{"compound": "reaction SiI* → I* + Si* on Si/Ti-terminated C54-TiSi2(131) (axes a < b < c)", "method": "rev-vdW-DF2", "remark": "this method missed its lab check; the surface itself rearranges", "activation energy from the adsorbed reactant [eV]": 0.26}
{"compound": "reaction AlCpCl2* → AlCpCl* + Cl* on Al/Rh-terminated RhAl(110)", "method": "rev-vdW-DF2", "remark": "this method missed its lab check", "activation energy from the adsorbed reactant [eV]": 0.22, "Ea,app (from the gas-phase reactant) [eV]": -2.47}
{"compound": "CF3C(O)CC(CF3)O* fragmentation step giving CC(CF3)O* + CF3CO* on an Ir(111) slab", "method": "optB88-vdW//rev-vdW-DF2", "remark": "the same calculation in rev-vdW-DF2 missed its lab check", "activation energy from the adsorbed reactant [eV]": 0.70}
{"compound": "reaction MoH(Cp)* → Mo(Cp)* + H* on Mo/N-terminated β-Mo2N(001)", "method": "r2SCAN+rVV10//rev-vdW-DF2", "remark": "the same calculation in rev-vdW-DF2 missed its lab check", "activation energy from the adsorbed reactant [eV]": 0.65}
{"compound": "COOH* fragmentation step giving CO* + OH* on an Mo(111) slab", "method": "r2SCAN+rVV10//rev-vdW-DF2", "remark": "the same calculation in rev-vdW-DF2 missed its lab check", "activation energy from the adsorbed reactant [eV]": 0.22}
{"compound": "surface reaction CCOH_ads → CCO_ads + H_ads on single-crystal Ru(10-15)", "method": "r2SCAN+rVV10//rev-vdW-DF2", "remark": "the same calculation in rev-vdW-DF2 missed its lab check", "activation energy from the adsorbed reactant [eV]": 1.18}
{"compound": "elementary step cyclo[C(CH2CH3)CH2CH2CH2CH2]* → cyclo[C(CH2CH3)CH2CH2CH2CH]* + H* on the Rh(111) surface", "method": "RPBE//rev-vdW-DF2", "activation energy from the adsorbed reactant [eV]": 0.22}
{"compound": "surface reaction CH2CHCHCHCHCH_ads → CH2CHCHCCHCH_ads + H_ads on single-crystal Cu(111)", "method": "optB88-vdW//rev-vdW-DF2", "remark": "the same calculation in rev-vdW-DF2 missed its lab check", "activation energy from the adsorbed reactant [eV]": 1.28}
{"compound": "dissociation step *SiH2CH2CHCH2 → *CH2CHCH2 + *SiH2 on the (110) facet of CoSi2 terminated by both Co and Si", "method": "rev-vdW-DF2", "remark": "this method missed its lab check; the barrier may be too low, as DFT didn't follow the whole path; a much lower path may exist", "activation energy from the adsorbed reactant [eV]": 1.13}
{"compound": "reaction C2H4* → 2 CH2* on Ni-terminated δ-Ni2Si(100) (axes b < a < c)", "method": "optB88-vdW//rev-vdW-DF2", "remark": "the same calculation in rev-vdW-DF2 missed its lab check", "activation energy from the adsorbed reactant [eV]": 1.87, "Ea,app (from the gas-phase reactant) [eV]": 0.55}
{"compound": "SiF(ads) → F(ads) + Si(ads) on CoSi(100) (Co/Si termination)", "method": "r2SCAN+rVV10//rev-vdW-DF2", "remark": "the same calculation in rev-vdW-DF2 missed its lab check; the slab's lower magnetic state isn't used", "activation energy from the adsorbed reactant [eV]": 1.02}
{"compound": "the reaction CH3F* → CH3* + F* on Si-terminated TaSi2(10-12)", "method": "r2SCAN+rVV10//rev-vdW-DF2", "remark": "the same calculation in rev-vdW-DF2 missed its lab check", "activation energy from the adsorbed reactant [eV]": 0.76, "Ea,app (from the gas-phase reactant) [eV]": 0.53}
{"compound": "CH2NH2* dissociation to CH2* + NH2* on Si-terminated MoSi2(112) (tetragonal phase)", "method": "optB88-vdW//rev-vdW-DF2", "remark": "the same calculation in rev-vdW-DF2 missed its lab check", "activation energy from the adsorbed reactant [eV]": 1.00}
{"compound": "the reaction W(C2H5)F* → W(C2H5)* + F* on W(110)", "method": "optB88-vdW//rev-vdW-DF2", "remark": "the same calculation in rev-vdW-DF2 missed its lab check", "activation energy from the adsorbed reactant [eV]": 1.08}
{"compound": "the reaction Al(iPr-amd)Cl* → AlCl* + iPr-amd* on Al-terminated θ-CuAl2(001)", "system": "iPr-amd: N,N'-diisopropylacetamidinate", "method": "RPBE//rev-vdW-DF2", "activation energy from the adsorbed reactant [eV]": 0.55}
{"compound": "TiSi(210) surface reaction Ti(CH3)* → Ti(CH2)* + H* (Si-terminated slab, cell edges b < c < a)", "method": "r2SCAN+rVV10//rev-vdW-DF2", "remark": "the same calculation in rev-vdW-DF2 missed its lab check", "activation energy from the adsorbed reactant [eV]": 1.21}
{"compound": "splitting of surface-bound SiH2N(C(CH3)(NCH3))(CH3) into surface-bound SiHN(C(CH3)(NCH3))(CH3) and one hydrogen adatom on the (0001) face of cobalt", "method": "r2SCAN+rVV10//rev-vdW-DF2", "remark": "the same calculation in rev-vdW-DF2 missed its lab check", "activation energy from the adsorbed reactant [eV]": 0.45}
{"compound": "surface reaction BHCl2_ads → BHCl_ads + Cl_ads on single-crystal Ni(111)", "method": "r2SCAN+rVV10//rev-vdW-DF2", "remark": "the same calculation in rev-vdW-DF2 missed its lab check", "activation energy from the adsorbed reactant [eV]": 0.11, "Ea,app (from the gas-phase reactant) [eV]": -1.80}
{"compound": "the reaction Al(CH3)3I* → Al(CH3)2I* + CH3* on Al-terminated Al3Ti(110)", "method": "r2SCAN+rVV10//rev-vdW-DF2", "remark": "the same calculation in rev-vdW-DF2 missed its lab check; only an estimate, as no saddle converged", "activation energy from the adsorbed reactant [eV]": 0.42}
{"compound": "TaN(10-11) surface reaction Ta(NH)I* → Ta(NH)* + I* (ε phase, N-terminated slab)", "method": "RPBE//rev-vdW-DF2", "activation energy from the adsorbed reactant [eV]": 0.53}
{"compound": "elementary step MoOI4* + * → MoOI3* + I* on Mo3Si(110) with Si termination", "method": "rev-vdW-DF2", "remark": "this method missed its lab check", "activation energy from the adsorbed reactant [eV]": 0.12, "Ea,app (from the gas-phase reactant) [eV]": -4.16}
{"compound": "the reaction CHNH2* → NH2* + CH* on Ni/Si-terminated NiSi(010) (axes b < a < c)", "method": "RPBE//rev-vdW-DF2", "activation energy from the adsorbed reactant [eV]": 0.98}
{"compound": "the reaction CH2CC* → CHCC* + H* on Si-terminated PtSi(011) (axes b < a < c)", "method": "RPBE//rev-vdW-DF2", "remark": "the barrier may be too low, as DFT didn't follow the whole path", "activation energy from the adsorbed reactant [eV]": 1.84}
{"compound": "splitting of AlH(CH3)2Cl* into AlH(CH3)Cl* and CH3* on the Al3Ta(110) surface with aluminum as the outermost layer", "method": "RPBE//rev-vdW-DF2", "activation energy from the adsorbed reactant [eV]": 0.91}